## ε-Pu in Im-3m
GGA-PBEsol results
remark: not the ground state
E − E(P21/m): 853.1 meV/atom
ν_H: 0.411
polycrystalline longitudinal sound velocity: 1.918 km/s
shear sound speed (polycrystalline): 0.746 km/s
Debye temperature from elastic constants: 86.37 K
experiment: Debye temperature = 71 K (ε, neutron powder diffraction); Pu (alpha, P21/m): transverse speed of sound = 1.49 km/s (298 K); Pu (monoclinic, P21/m): longitudinal speed of sound = 2250 m/s (303 K); Pu (α-Pu, P21/m): Poisson's ratio = 0.18

## KHCl2 in I4/mcm, no. 140
rev-vdW-DF2 results
E − E(P21/m): -35.18 meV/atom

## CoRhAs2 in P-3m1, no. 164
RPA@r2SCAN results
E − E(P21/m): 61.10 meV/atom